Calculated properties

Hg2Cd2S2TeSe (space group R3m), 1 + 1 superlattice by r²SCAN => formation energy -0.4 eV per atom
tetragonal RuNb (space group P4/mmm, #123) by DFT-LDA (remark: doubtful: it includes the strain energy of another functional's geometry) => formation energy -0.2 eV per atom